Q: What does HSE06 give for a pair made of Sn replacing Hf and W replacing Hf (Sn(Hf)–W(Hf)) in monoclinic hafnium oxide in P2_1/c, No. 14 (charge 0, spin 1, about C1 symmetry, nucleus: Hf with 7 O at 2.05 to 2.24 Å, 3.56 Å from the atom with the most spin, mean of 2 alike)?
A: The N↑ − N↓ in the atom's Voronoi cell is 0.003 electrons and the d-orbital spin population in the atom's PAW sphere is 0.002 electrons.

Q: What does PBEsol on HSE06 geometries give for Al on Si's site next to B on C's site in 4H-SiC in P63mc (4H polytype, charge +1, spin 1/2, on the hexagonal site of Si and the quasi-cubic site of C, about Cs symmetry, nucleus: Si with 3 C at 1.86 to 1.90 Å and 1 B at 1.96 Å, 1.96 Å from the atom with the most spin, mean of 2 alike) (remark: this charge is never the stable one; probably depends on the cell's size)?
A: The N↑ − N↓ in the atom's Voronoi cell is 0.025 electrons.